Simulation summary

r2SCAN predicts that BaF$_{6}$SrZn (I4mm, #107) has a magnetic moment per atom of 0.00 Bohr magnetons per atom.
r2SCAN+rVV10 gives RbI3 (Pnma) a magnetic moment per atom of 0.00 Bohr magnetons per atom.
r2SCAN predicts that Ba$_{3}$O$_{5}$V (I4/mcm, #140) (remark: the magnetic order is undecided) has a magnetic moment per atom of 0.00 Bohr magnetons per atom.
r2SCAN gives Pt$_{4}$RbSb$_{2}$ (Cmmm, #65) a magnetic moment per atom of 0.00 Bohr magnetons per atom.
PBE gives CdErNi$_{4}$ (F-43m, #216) (remark: 4f moments left out) a magnetic moment per atom of 0.00 Bohr magnetons per atom.
r2SCAN gives Ba$_{2}$O$_{9}$Ru$_{2}$Sr$_{2}$ (P321, #150) a magnetic moment per atom of 0.00 Bohr magnetons per atom.
r2SCANh predicts that MoO$_{8}$P$_{2}$ (C2, #5) has a magnetic moment per atom of 0.00 Bohr magnetons per atom.
r2SCAN predicts that Li$_{2}$O$_{6}$PdTe (R3, #146) has a magnetic moment per atom of 0.00 Bohr magnetons per atom.